Calculated properties

Cl2 adsorbed on bare rutile SnO2(110), coverage 0.78 per nm², intact; rev-vdW-DF2//r2SCAN+rVV10 (remark: not checked against measurements; depends on the slab's thickness; at best metastable, as a reacted form is lower in r2SCAN+rVV10); ΔE_ads (negative means binding) -0.76 eV
AlCl3 adsorbed on Al/Ni-terminated NiAl(110) precovered with 3.7 (Cp) per nm², 1.64 nm² cell; RPBE//rev-vdW-DF2 (remark: the same calculation in rev-vdW-DF2 missed its lab check on clean surfaces; an adsorbed state may be short-lived); binding energy to the surface (negative if bound) -0.43 eV
H2 on Co/Si-terminated CoSi(100) with 17.9 preadsorbed H atoms/nm², A = 1.17 nm²; RPBE//rev-vdW-DF2 (remark: the same calculation in rev-vdW-DF2 missed its lab check on clean surfaces); binding energy to the surface (negative if bound) 0.02 eV
H2O* on C2H5-precovered Ru(10-15), 5.9 C2H5 nm⁻², A = 1.35 nm²; RPBE//rev-vdW-DF2 (remark: the same calculation in rev-vdW-DF2 missed its lab check on clean surfaces; the layer has a lower arrangement that the search missed; the search may have missed a lower arrangement of the layer); binding energy to the surface (negative if bound) 0.18 eV
Rh(CH2CHCH2)(CO)2/RhSi(011) (MnP-type, b < a < c setting, Si-terminated) with 7.6 I/nm² preadsorbed, A = 1.58 nm²; rev-vdW-DF2 (remark: this method missed its lab check on clean surfaces; an adsorbed state may be short-lived); binding energy to the surface (negative if bound) -0.58 eV
SiHI3 adsorbed on Mo/Si-terminated tetragonal MoSi2(110); optB88-vdW//rev-vdW-DF2 (remark: the same calculation in rev-vdW-DF2 missed its lab check; some starts fell apart, so it may be short-lived); binding energy to the surface (negative if bound) -3.07 eV; formation energy relative to HI(g), SiH4(g) and H2(g) -5.14 eV
AlH3(N(CH3)3) adsorbed on Al/Co-terminated CoAl(110) precovered with 17.6 Co per nm², A = 0.91 nm²; RPBE//rev-vdW-DF2 (remark: the same calculation in rev-vdW-DF2 missed its lab check on clean surfaces; may include the slab's own magnetism; an adsorbed state may be short-lived; it may split as it lands); binding energy to the surface (negative if bound) -1.83 eV; change in adsorption energy relative to the clean surface (positive = weaker binding) 0.65 eV
WF6 on the GaAs(100)-(2×2):As-S dimer surface, intact molecule, surface coverage 0.78 nm^-2; HSE06-D3//r2SCAN+rVV10 (remark: not checked against measurements; the gap nearly closes, so it's sensitive to the cell and method); ΔE_ads (negative means binding) -0.52 eV
Ti(OiPr)4 adsorbed on hydroxylated β-Ga2O3(010), with 5.8 terminal OH and 5.8 bridging OH per nm², intact molecule, surface coverage 0.49 nm^-2; ωB97M-V//r2SCAN+rVV10 (remark: not checked against measurements); ΔE_ads (negative means binding) -1.99 eV
Ta(NMe2)5 adsorbed on GaN(0001), with OH on three in four of the top Ga atoms and H2O on the rest, coverage 0.95 per nm², intact; ωB97M-V//r2SCAN+rVV10 (remark: not checked against measurements; the slab has an unscreened polarization field; the surface is metastable, as it has a lower form); ΔE_ads (negative means binding) -0.89 eV
CO adsorbed on Al-terminated γ-TiAl(110) precovered with 17.5 Al per nm², A = 1.37 nm²; optB88-vdW//rev-vdW-DF2 (remark: the same calculation in rev-vdW-DF2 missed its lab check on clean surfaces); binding energy to the surface (negative if bound) -0.82 eV; change in adsorption energy relative to the clean surface (positive = weaker binding) 0.76 eV
Rh(hfac)(CO)2 adsorbed on Rh(211) precovered with 5.6 O per nm², 1.78 nm² cell, hfac: hexafluoroacetylacetonate; RPBE//rev-vdW-DF2 (remark: the same calculation in rev-vdW-DF2 missed its lab check on clean surfaces); binding energy to the surface (negative if bound) 0.28 eV
SiH3N(CH3)2 adsorbed on Ru/Si-terminated CsCl-type RuSi(110) precovered with 14.4 Si per nm², 0.97 nm² cell; optB88-vdW//rev-vdW-DF2 (remark: the same calculation in rev-vdW-DF2 missed its lab check on clean surfaces); binding energy to the surface (negative if bound) -0.74 eV
CH3 on Me-amd-precovered Ir(111) (2.5 Me-amd/nm²), 1.61 nm² cell, Me-amd: N,N'-dimethylacetamidinate; RPBE//rev-vdW-DF2 (remark: the same calculation in rev-vdW-DF2 missed its lab check on clean surfaces); binding energy to the surface (negative if bound) -1.43 eV
NiCl2 adsorbed on Ni-terminated δ-Ni2Si(100) (axes b < a < c) precovered with 11.5 H per nm², 1.05 nm² cell; rev-vdW-DF2 (remark: this method missed its lab check on clean surfaces); binding energy to the surface (negative if bound) -2.64 eV; change in adsorption energy relative to the clean surface (positive = weaker binding) 1.24 eV
Si2Cl6 on the (101) surface of α-cristobalite SiO2 carrying 4.9 F atoms per nm², intact molecule, surface coverage 0.61 nm^-2; r2SCAN+rVV10 (remark: not checked against measurements); ΔE_ads (negative means binding) -0.49 eV
Al(C2H5)3 adsorbed on Al/Rh-terminated RhAl(110) precovered with 3.0 CH2CHCH2 per nm², 1.01 nm² cell; r2SCAN+rVV10//rev-vdW-DF2 (remark: the same calculation in rev-vdW-DF2 missed its lab check on clean surfaces; it may split as it lands); binding energy to the surface (negative if bound) -1.20 eV; change in adsorption energy relative to the clean surface (positive = weaker binding) 0.78 eV
AlCl3 on the Al/Ir-terminated IrAl(110) surface at an initial Ir adatom coverage of 15.6 nm⁻², A = 1.02 nm²; r2SCAN+rVV10//rev-vdW-DF2 (remark: the same calculation in rev-vdW-DF2 missed its lab check on clean surfaces; an adsorbed state may be short-lived); binding energy to the surface (negative if bound) -2.55 eV; change in adsorption energy relative to the clean surface (positive = weaker binding) -0.26 eV
PH3 adsorbed on Ge(100)-(2×1), with one SH and one H on each dimer, and every SH on the same side of the row, coverage 0.78 per nm², intact; rev-vdW-DF2//r2SCAN+rVV10 (remark: not checked against measurements); ΔE_ads (negative means binding) -0.21 eV
octafluorocyclobutane adsorbed on bare InP(110), intact molecule, surface coverage 0.68 nm^-2; RPBE-D3//r2SCAN+rVV10 (remark: the same calculation in r2SCAN+rVV10 missed its lab check); ΔE_ads (negative means binding) -0.19 eV
H2 adsorbed on the Al-terminated RuAl(100) surface pre-covered by 5.6 Cl nm⁻², A = 1.07 nm²; rev-vdW-DF2 (remark: this method missed its lab check on clean surfaces; the search may have missed a lower arrangement of the layer); binding energy to the surface (negative if bound) -0.19 eV; change in adsorption energy relative to the clean surface (positive = weaker binding) -0.14 eV
CoCp2 adsorbed on bare rutile TiO2(110), intact molecule, surface coverage 0.87 nm^-2; RPBE-D3//r2SCAN+rVV10 (remark: not checked against measurements; the gap nearly closes, so it's sensitive to the cell and method; depends on the slab's thickness); ΔE_ads (negative means binding) -1.62 eV
H2O2 adsorbed on hydroxylated monoclinic HfO2(001), with 7.6 bridging OH per nm², coverage 0.95 per nm², intact; r2SCAN+rVV10 (remark: not checked against measurements); ΔE_ads (negative means binding) -1.29 eV
ClF3/Si(110):H, with each top-layer Si bonded to a single H, intact molecule, surface coverage 0.80 nm^-2; RPBE-D3//r2SCAN+rVV10 (remark: not checked against measurements; at best metastable, as a reacted form is lower in r2SCAN+rVV10); ΔE_ads (negative means binding) -0.33 eV
Ta(NtBu)(NEt2)3 adsorbed on hydroxylated bixbyite In2O3(111), with 3.4 bridging OH per nm², coverage 0.56 per nm², intact; ωB97M-V//r2SCAN+rVV10 (remark: not checked against measurements); ΔE_ads (negative means binding) -1.60 eV
MoF5 adsorbed on Si-terminated Mo3Si(110) precovered with 8.9 Si per nm², 1.35 nm² cell; optB88-vdW//rev-vdW-DF2 (remark: the same calculation in rev-vdW-DF2 missed its lab check on clean surfaces); binding energy to the surface (negative if bound) -1.99 eV
Zr(NMe2)4 adsorbed on a free monolayer of WSe2, intact molecule, surface coverage 0.66 nm^-2; RPBE-D3//r2SCAN+rVV10 (remark: not checked against measurements); ΔE_ads (negative means binding) -0.91 eV
MoF6* on CO-precovered Mo(110), 5.3 CO nm⁻², A = 1.12 nm²; RPBE//rev-vdW-DF2 (remark: the same calculation in rev-vdW-DF2 missed its lab check on clean surfaces; the layer rearranges into a higher form than its reference, and a lower one may exist; an adsorbed state may be short-lived); binding energy to the surface (negative if bound) -1.40 eV; change in adsorption energy relative to the clean surface (positive = weaker binding) 0.06 eV
cyclo[C(CH2)CHCHCHCH] adsorbed on Si-terminated ZrSi2(021) (axes c < a < b); r2SCAN+rVV10//rev-vdW-DF2 (remark: the same calculation in rev-vdW-DF2 missed its lab check); binding energy to the surface (negative if bound) -2.60 eV; energy of formation from CH4(g) and H2(g) 6.24 eV
AlF on Al-terminated ZrAl3(110) with the ZrAl₃-type (D0₂₃) structure; optB88-vdW//rev-vdW-DF2 (remark: the same calculation in rev-vdW-DF2 missed its lab check); binding energy to the surface (negative if bound) -1.55 eV; E_form (ref. Al(s), HF(g), H2(g)) -1.71 eV
CH2CCHCCH adsorbed on Al/Cu-terminated η2-CuAl(001) (axes b < c < a); RPBE//rev-vdW-DF2 (remark: the same calculation in rev-vdW-DF2 missed its lab check); binding energy to the surface (negative if bound) -1.89 eV; energy of formation from CH4(g) and H2(g) 7.75 eV
Ni(iPr-amd)2 adsorbed on Ni/Si-terminated NiSi(111) precovered with 3.9 Cl per nm², 1.54 nm² cell, iPr-amd: N,N'-diisopropylacetamidinate; RPBE//rev-vdW-DF2 (remark: the same calculation in rev-vdW-DF2 missed its lab check on clean surfaces; the surface itself rearranges; the layer rearranges into a higher form than its reference, and a lower one may exist; an adsorbed state may be short-lived; the search may have missed a lower arrangement of the layer); binding energy to the surface (negative if bound) 1.92 eV